Calculations on Fe3Ge4 (C2/m) with r²SCAN yield a mean Bader basin volume (Fe) of 11.7 Å³ and a mean Bader basin volume (Ge) of 17.3 Å³.